HSE06 gives Ag$_2$CuBr$_6$ [P2$_1$/c] a calculated bandgap of 0.70 eV.
G0W0 from r²SCAN gives tetragonal lanthanum oxychloride [P4/nmm] (structure from r2SCAN relaxation) a calculated bandgap of 6.44 eV.